Simulation summary

- SnGe5Si10 (P1, no. 1): PBE0 (remark: doubtful: it includes the strain energy of another functional's geometry) E_mix (ref. Sn3Si5 and Ge3Si5, both Cm) 12.78 meV/atom